formula	space group	system	theory	∫(ρ↑ − ρ↓) dV over the atom's Voronoi cell [electrons]
Si	-	complex formed by the vacancy and an interstitial O atom, charge -1, spin 1/2, about C2v symmetry, nucleus: Si with 3 Si at 2.33 to 2.38 Å, with the most spin, mean of 2 alike	PBEsol on HSE06 geometries	0.195
4H-SiC	No. 186	complex formed by Al incorporated on the Si sublattice and an interstitial O atom, 4H polytype, charge 0, spin 1/2, on the quasi-cubic site of Si, about Cs symmetry, nucleus: C with 3 Si at 1.86 to 1.88 Å and 1 Al at 1.97 Å, 3.07 Å from the atom with the most spin	r²SCAN on HSE06 geometries	0.054